First-principles data

r²SCAN+rVV10 gives Al₀.₆₇Sc₀.₃₃N with dual cation substitution by Zn (2.08%) and Si (2.08%) in the layered-hexagonal (h-BN-type) phase, layers held planar (cell and ions relaxed to zero stress, single Al₃₀Sc₁₆SiZnN₄₈ SQS cell) an effective coordination number around Si of 4.4, an average bond length l_av of Si of 1.855 Å, an effective coordination number around N of 4.5 and an average bond length l_av of N of 2.010 Å.